According to PBE, tetragonal Sc3GaN4 [P4/mmm] has a volume of 11.2 Å³/atom.
At the PBE level, LaPb2TaO6 [R-3] (R-3 order with 64% unlike pairs) shows a volume of 16.2 Å³/atom.